Simulation summary

r²SCAN+rVV10 predicts that ZrSnBi in P4/nmm has a centre of gravity of the occupied Bi 6s states with respect to the Fermi energy of -10.70 eV, a 6p orbital population per Bi atom (occupied states) of 3.4 and a centre of gravity of the occupied Bi 6p states with respect to the Fermi energy of -2.38 eV.